DFT results

rhombohedral RbLaS2(10-14) with a L12 NbIr3(100) overlayer was studied in r2SCAN+rVV10 (remark: this method failed a lab check: work of separation), where its interface separation energy equals 1.59 J/m2.
cubic PbS(111) with a fcc Ni(111) overlayer was studied in r2SCAN+rVV10 (remark: this method failed a lab check: work of separation), where its interface separation energy equals 0.783 J/m2.